{"formula": "GaAl3N4", "sg": "Pmn21", "case": "(100) surface, 6.3 Å film", "xc": "PBE0@PBE", "valence band maximum below the vacuum level [eV]": 7.14}
{"formula": "S1 Se1 Zn2(11-20) slab", "sg": "P3m1", "case": "5.9 Å film", "xc": "r2SCAN", "valence band maximum below the vacuum level [eV]": 6.35}